SevenNet-l3i5 (machine-learned potential) predicts that Y4Ga2O (space group P21/m) has a heat of formation of -1.16 eV per atom. PET-OMAD-S (machine-learned potential) gives Sn4S5 (space group I4/m) a heat of formation of -0.44 eV per atom. TM predicts that triclinic PtTeSe$_{4}$ (space group P$\bar{1}$) (remark: doubtful: it includes the strain energy of another functional's geometry) has a heat of formation of -0.11 eV per atom. MACE-MPA-0 (machine-learned potential) gives cubic Ni$_{6}$InGaN (space group F$\bar{4}$3m) a heat of formation of -0.17 eV per atom.